Simulation summary

rev-vdW-DF2 gives the elementary step Ti(NH₃)F* → TiF* + NH₃* on TiN(100) with mixed N/Ti termination a Ti-N bond length in the transition state (breaking bond) of 2.75 Å, a TS imaginary mode frequency with a frozen slab (absolute value) of 152 1/cm, a net atomic Bader charges summed over the adsorbate in the transition state of 0.58 e and an E_ZPE(TS) − E_ZPE(IS) of -0.01 eV.